{"formula": "Ag₃Cu", "sg": "P4/nmm", "case": "V_Cu× defect, 32-atom cell, Cu-rich growth conditions", "xc": "r2SCAN meta-GGA", "defect formation energy [eV]": 0.64}
{"formula": "CaV2O5", "sg": "P21/m", "case": "Lu substituting for Ca, 1 in 4", "xc": "HSE06 hybrid DFT", "remark": "doubtful: it includes the strain energy of another functional's geometry", "substitution energy [eV]": -0.14}
{"formula": "Ga₂AlAsSe₃ (010)", "sg": "Cm", "case": "d_slab = 9.7 Å", "xc": "DFT-LDA", "remark": "doubtful: the cell's symmetry or starting geometry may have kept it from a lower structure", "electron affinity [eV]": 4.35}
{"formula": "Pd₂PtGe₂ (010)", "sg": "Cmc2₁", "case": "d_slab = 6.8 Å", "xc": "MS-B86bl", "density of states within about 0.2 eV of the Fermi level [states/eV per atom]": 0.379}
{"formula": "CuZn₂WO₆", "sg": "P1", "xc": "r²SCAN+rVV10", "computed widest gap near the Fermi level [eV]": 1.156, "computed gap between filled and empty levels [eV]": 1.156}
{"formula": "PbZnSeTe", "sg": "P3m1", "xc": "PET-OMat-S+D3(BJ) (machine-learned potential)", "elastic constant C44 [GPa]": 6.75, "Poisson's ratio (Hill average)": 0.314}
{"formula": "La₅Pb₃Se", "sg": "P6₃/mcm", "xc": "rVV10", "density of states within about 0.4 eV of the Fermi level [states/eV per atom]": 0.791}
{"formula": "ScHfRhZn", "sg": "P4mm", "case": "Li substituting for Zn, 1 in 8", "xc": "r2SCAN meta-GGA", "lattice constant a [Å]": 3.262, "lattice constant c [Å]": 6.615, "mean distance from the doped site to its 8 nearest neighbours [Å]": 2.873, "change in volume per atom [%]": 0.271}